DFT results

formula & space group & case & method & remark & result & measured \\
\hline
WCuNi$_2$ & I$\bar{4}$m2, tetragonal & - & EAM (force field) & doubtful: it relaxed to a cell whose proportions differ from the given one's by over 8% & atomic volume 12.1 Å³ per atom & - \\
cuprite (dicopper oxide) & - & uniaxially strained by +3% along [110], zero transverse strain & B3LYP & - & computed lowest direct bandgap 2.404 eV & unstrained Cu2O (cuprite, Pn-3m): band gap = 2.1 eV \\
CdSnO3 & P21/m & - & DFT (r2SCAN) & - & average distance from Cd to its 5 nearest neighbors 2.263 Å & - \\
Lu3Ni2Au & P4/mmm & - & BEEF-vdW & - & atomic volume 19.8 Å³ per atom & - \\
ordered MgHf$_{0.5}$Ti$_{0.5}$O$_3$ & R3, rhombohedral & - & AM05 & doubtful: it includes the strain energy of another functional's geometry & mixing enthalpy with respect to R$\bar{3}$ MgTiO$_3$ and R$\bar{3}$ MgHfO$_3$ 3.997 meV atom⁻¹ & - \\
Hf$_2$AgCu & P4mm, tetragonal & - & DFT (r2SCAN) & - & a-axis lattice constant 3.337 Å; c-axis length 6.472 Å; mass per unit volume 12.18 g cm⁻³; average nearest-neighbor distance 2.790 Å & - \\
NiTeSe & P3m1 & on the lattice of PdTeSe & PBEsol+DMFT & - & computed bandgap 0.00 eV & - \\
ordered Ga$_{0.2}$In$_{0.8}$As$_{0.6}$P$_{0.4}$ & R3m, rhombohedral & - & PET-MAD-S 1.6 (machine-learned potential) & - & elastic constant C$_{44}$ 25.84 GPa; Hill-averaged Poisson ratio 0.294; Vickers hardness (empirical model) 4.343 GPa; longitudinal sound velocity v$_l$ (polycrystalline) 4.368 km s⁻¹; polycrystalline transverse sound velocity 2.361 km s⁻¹; θ$_D$ from elastic constants 263.9 K & - \\